Calculated properties

Within PBEsol ΔSCF on r2SCAN+rVV10 geometries, a surface Ta atom (bonded to 5 N and H, and to C of the adsorbate; 0.7 Å below the adsorbate-free surface's top heavy atom) beside intact adsorbed SiMe2(NMe2)2 on bare cubic TaN(100), distorted (coverage 0.65 per nm²) (remark: its lab check passed, but had no case like this; the thin slab distorts; the surface is metastable, as it has a lower form; partly dissociated, with a bond stretched by over 18%; the slab is probably too thin, so it may be 0.4 eV off) is found to have a binding energy offset of the tantalum 4f7/2 photoemission peak from the substrate's own peak of -0.22 eV.